Simulation summary

Au replacing Ir (site 2 of 3) in orthorhombic MgLa2Ir4Si3 in C222, no. 21 (site fraction 1/12) was studied in MACE-MPA-0 (machine-learned potential), where its substitutional energy equals 1.4 eV.

Within DFT (PBEsol), Sc replacing Y (site 3 of 4) in orthorhombic Y4CuSn8 in Pmm2, no. 25 (site fraction 1/8) is found to have a substitutional energy of 0.5 eV.